Computed values

We ran r2SCAN+rVV10 on a learned potential's paths on lithium hopping between interstitial positions in RbLiThS$_3$ (Cmcm) (ion charge: 1, path: the easiest) and found that its migration barrier is 0.31 eV.
When hydrogen at an interstitial site in hexagonal zinc metatitanate (growth conditions giving the lowest defect formation energy) is calculated with r2SCAN with HSE06 band edges (remark: further charges may be stable), the formation energy with Fermi level in mid gap is 0.44 eV.
When a self-trapped hole in cubic La2O3 (Ia-3) is calculated with r2SCAN, the trapping energy is 0.38 eV, the level above valence band is 1.32 eV, the distortion energy is 0.94 eV and the hopping barrier is 0.09 eV.
When a neutral yttrium monovacancy in CrB-type YGe (Cmcm) (at the Y-rich extreme) is calculated with r2SCAN, the unrelaxed formation energy is 3.38 eV.
We ran r2SCAN with HSE06 band edges on a silicon monovacancy in Ca$_4$MgSi$_2$N$_6$ (Fddd) and found that its zero phonon line (hole capture at charge -1) is 1.94 eV, its relaxation energy (hole capture at charge -1) is 1.26 eV, its mean phonon energy (hole capture at charge -1) is 43 meV, its lower bound on the Huang Rhys factor (hole capture at charge -1) is 29.3, its classical barrier to nonradiative capture (hole capture at charge -1) is 0.09 eV and its emission peak if radiative (hole capture at charge -1) is 0.68 eV.
When the (001) surface of BaGa2Se4 (Cccm) (ending in half a plane of Ba over Se, from the bulk band edges) is calculated with HSE06, the electron affinity is 1.8 eV.
We ran r2SCAN on a (201)-oriented Sc$_3$Se$_4$ surface (C2/m) (Se termination above Sc) and found that its outer atoms move out from slab middle (Se) is 0.00 Å.
When the (111) surface of CsWCl6 (C2/c) (ending in Cl over Cl, Cl, Cl and Cs, from the bulk band edges) is calculated with r2SCAN+U+rVV10, the electron affinity is 5.4 eV.